formula & system & method & mean Al-Ta bond length between added atoms and the substrate [Å] \\
\hline
atomic tantalum on the aluminum-terminated (100) facet of NiAl in the CsCl structure (one adatom per cell) & cell cross-section parallel to the surface: 131 Å² & r²SCAN & 2.62 \\